First-principles data

When Cs2BiSbTe4 [Pm] (1/1 SL) is calculated with DFT-HSE06, the volume per atom is 40.2 Å3/atom. We ran PET-OMAD-S (machine-learned potential) on Al2TeSSe [Cc] and found that its volume per atom is 28.0 Å3/atom.